Simulation summary

1. Cd2AlNO2 (space group Cmc21): r2SCAN meta-GGA formation energy from the elements -1.41 eV/atom
2. Mg₂Ag₂Ga₂Se₃S₃ (space group P1, #1): DFT (PBEsol) formation energy from the elements -0.73 eV/atom
3. Ba₂MgV₂O₈ (space group R3̄m, #166): DFT (PBEsol) formation energy from the elements -2.68 eV/atom
4. Ba₃NBi (space group P6₃/mmc, #194): HSE06 hybrid DFT formation energy from the elements -0.91 eV/atom
5. Hf₃AuAl₃Si₂ (space group P6̄2m, #189): DFT (PBEsol) formation energy from the elements -0.57 eV/atom
6. Ru₇Ir (space group P6̄m2, #187): HSE06 hybrid DFT (remark: doubtful: it includes the strain energy of another functional's geometry) formation energy from the elements -0.01 eV/atom
7. La₂PtAu (space group R3̄m, #166): DFT (PBEsol) formation energy from the elements -0.88 eV/atom
8. Hf3N (space group R-3c): r2SCAN meta-GGA formation energy from the elements -1.03 eV/atom
9. TaReMoP₃ (space group Cm, #8): PET-MAD-S 1.6 (machine-learned potential) formation energy from the elements -0.60 eV/atom
10. Zn₂Cd₃S₃Te₂ (space group C2, #5): PBEsol+D3(BJ) (remark: doubtful: it includes the strain energy of another functional's geometry) formation energy from the elements -0.53 eV/atom
11. HfZrTiTe₆ (space group P3m1, #156): HSE06+D3(BJ) formation energy from the elements -0.95 eV/atom
12. W4TeSe7 (space group Cm): DFT-LDA (remark: doubtful: it includes the strain energy of another functional's geometry) formation energy from the elements -0.52 eV/atom
13. Sr4PbTe5 (space group I4/m): optB88-vdW (remark: doubtful: it includes the strain energy of another functional's geometry) formation energy from the elements -1.66 eV/atom
14. Sc₂Nb₂O₇ (space group C2/m, #12): LAK (remark: doubtful: it includes the strain energy of another functional's geometry) formation energy from the elements -3.16 eV/atom
15. WAg₂Cu (space group I4/mmm, #139): r2SCAN meta-GGA formation energy from the elements 0.86 eV/atom
16. Li₂Ag₂TiS₄ (space group C222, #21): PET-MAD-S 1.6 (machine-learned potential) formation energy from the elements -0.94 eV/atom
17. BaSrAgZn (space group R3m, #160): SevenNet-l3i5 (machine-learned potential) formation energy from the elements -0.29 eV/atom
18. SrGa₆ (space group P4/mmm, #123): r2SCAN+SOC formation energy from the elements -0.30 eV/atom
19. SrV₂PdS₈ (space group P3̄, #147): r2SCAN+D3(BJ) formation energy from the elements -0.91 eV/atom
20. Cd2Zn3 (space group P-3m1): HSE06 hybrid DFT formation energy from the elements 0.15 eV/atom
21. MgZn₃S₄ (space group P4̄3m, #215): DFT-LDA (remark: doubtful: it includes the strain energy of another functional's geometry) formation energy from the elements -1.03 eV/atom
22. WNi2Al (space group P63/mmc): SevenNet-0 (machine-learned potential) formation energy from the elements -0.18 eV/atom
23. SnGe₇C₂ (space group I4̄m2, #119): HSE06 hybrid DFT formation energy from the elements 0.59 eV/atom
24. NaGaIn2Cl6 (space group R-3): PET-MAD-S 1.6 (machine-learned potential) formation energy from the elements -1.32 eV/atom